Computed values

When an inhibitor layer of pinacolborane (bound by HBpin + H* → BC6H12O2* + H2) on a-SiO2 slab with 4.1 surface OH per nm² (1.45 nm² of surface per supercell) is calculated with r2SCAN+rVV10 (remark: this method missed its lab check on layers' densities and losses; one patch of a glass that a learned potential made; sensitive to the site; the slab has a lower form; this layer may not form), the saturation coverage (until sites run out or further molecules gain over 1.0 eV less than the first) is 2.8 molecules per nm².